First-principles data

Task: estimate the DFT-r2SCAN result for CoRu2PtNi3 (Imm2).
Answer: density 12.19 g/cm³, mean distance to the nearest neighbour 2.500 Å, lattice constant a 2.604 Å, lattice constant b 3.602 Å, lattice constant c 18.36 Å and mean distance from Pt to its 12 nearest neighbours 2.661 Å

Task: estimate the SOGGA result for β-TiCu$_3$.
Answer: density of states within about 0.4 eV of the Fermi level 0.592 states/eV per atom

Task: estimate the MS-PBEl result for the (1 1 0) face of D03-type V$_3$Al (t$_{film}$ = 4.2 Å).
Answer: density of states within about 0.2 eV of the Fermi level 0.996 states/eV per atom

Task: estimate the DFT-r2SCAN result for the (100) surface of AgCuIn2Te4 (I-42m) (9.5 Å film).
Answer: electron affinity 4.76 eV

Task: estimate the DFT-HSE06 result for the (010) surface of ZnSiO3 (Pnc2) (3.6 Å film).
Answer: calculated smallest direct gap 4.217 eV

Q: What does DFT-PBEsol give for a V$_{\mathrm{Zr}}^{0}$ center (14-fold site) in Zr$_6$PdBi$_2$ (P31m) (27-atom host supercell, chemical potentials taken from the elemental phases)?
A: The formation energy is 2.49 eV.

Task: estimate the DFT-PBEsol result for a thin (010)-oriented layer of La$_3$Pd$_3$Ge (slab thickness of about 9 Å, indexed in the ordered cell, La atoms nearest the surface replaced with Lu).
Answer: density of states within about 0.2 eV of the Fermi level 0.712 states/eV per atom

Task: estimate the DFT-HSE06 result for MnMo5Ru2C4N4 (P3m1) (close pair) (remark: doubtful: it includes the strain energy of another functional's geometry).
Answer: interaction energy of the pair (negative for attraction) -1.055 eV

Q: What does PBEsol+DMFT give for RbMgCrF6 (P312)?
A: The largest lasting moment of a d shell in the paramagnet is 2.931 μB and the largest instantaneous moment of a d shell is 3.013 μB.

Q: What does HISS give for a neutral S vacancy (site 5 of 5) in MgZn5S5Se (Pm) (24-atom cell)?
A: The calculated widest gap near the Fermi level is 2.570 eV and the calculated gap between filled and empty levels is 2.570 eV.

Q: What does DFT-HSE06 give for Sn substituting for Ge in CdIn2GeAs4 (I-42m) (1 in 4)?
A: The calculated widest gap near the Fermi level is 0.349 eV and the calculated gap between filled and empty levels is 0.349 eV.

Task: estimate the DFT-HSE06 result for boron incorporated on the zinc sublattice (site 2 of 4) in Zn4S3Se (No. 26) (substituted fraction x = 1/16) (remark: doubtful: it includes the strain energy of another functional's geometry).
Answer: substitution energy 4.11 eV